Within DD-PBE0 on HSE06 geometries, a nearest-neighbor F_O–Al_Hf pair in HfZrO4 (space group Pc) (polar orthorhombic phase, Hf and Zr in alternate (001) planes, charge -1, spin 1/2, on the O site with 2 Hf and 1 Zr at a mean 2.11 Å, about C1 symmetry, nucleus: Zr with 7 O at 2.04 to 2.30 Å, 3.55 Å from the atom with the most spin) (remark: not checked against measurements) is found to have an e²qQ/h (⁹¹Zr) of 20.6 MHz.
A nearest-neighbor Y_Zr–Cl_O pair in monoclinic ZrO2 (charge +1, spin 1/2, on the O site with 3 Zr at a mean 2.09 Å, about C1 symmetry, nucleus: Zr with 6 O at 2.04 to 2.23 Å and 1 Cl at 2.57 Å, 4.92 Å from the atom with the most spin) was studied in PBEsol on HSE06 geometries (remark: this charge is never the stable one), where its e²qQ/h (⁹¹Zr) equals -39.9 MHz and its net unpaired spin inside the atomic Voronoi polyhedron equals 0.016 electrons.
Within r²SCAN on HSE06 geometries, Zr on Hf's site next to interstitial Cu in monoclinic HfO2 (space group P21/c) (charge 0, spin 1/2, about C1 symmetry, nucleus: Zr with 7 O at 2.10 to 2.32 Å and 1 Cu at 2.55 Å, part of the defect and with the most spin) (remark: not checked against measurements; this charge is never the stable one) is found to have an e²qQ/h (⁹¹Zr) of 15.0 MHz.
P on Si's site next to a vacancy of O in ZrSiO4 (space group I41/amd) (charge 0, spin 1/2, about Cs symmetry, nucleus: Zr with 7 O at 2.15 to 2.29 Å, with the most spin) was studied in DD-PBE0 on HSE06 geometries (remark: not checked against measurements), where its e²qQ/h (⁹¹Zr) equals 14.8 MHz.
Within DD-PBE0 on HSE06 geometries, a nearest-neighbor Zr_Al–O_N pair in w-AlN (charge -1, spin 1/2, about Cs symmetry, nucleus: Zr with 1 O at 2.11 Å and 4 N at 2.11 to 2.80 Å, part of the defect and with the most spin) (remark: not checked against measurements) is found to have an e²qQ/h (⁹¹Zr) of 26.0 MHz.